compound & symmetry & case & functional & energy relative to the diamond cubic phase [meV atom⁻¹] \\
\hline
hexagonal-diamond Ge & P63/mmc & started as lonsdaleite & Tersoff (force field) & 0.000 \\
rhombohedral graphite (carbon) & R3̄m, No. 166 & - & r²SCAN+rVV10 & -67.53 \\